Computed values

With WC, we obtain for Ag2TeI4 [I4/m] a theoretical minimum direct band gap of 1.357 eV.